Calculations on the (010) surface of GaAlN2 (Cm) (6.3 Å film) with GGA-PBE yield an ionization potential of 5.86 eV.